{"formula": "adsorbate-free Ru(0001)", "case": "reaction TiCl4 → TiCl3* + Cl* (dissociative adsorption), surface supercell of 1.01 nm²", "xc": "r2SCAN+rVV10", "remark": "not checked against measurements; other bonds change too", "reaction energy ΔE, separated reactants → product [eV]": -3.50}
{"formula": "O-transfer step from adsorbed MoOCl₄ to the Mo(321) surface, MoOCl₄* → MoCl₄* + O*", "xc": "optB88-vdW//rev-vdW-DF2", "remark": "this method puts whole depositions too far uphill", "surface reaction energy ΔE, each adsorbate in its own cell [eV]": -0.64}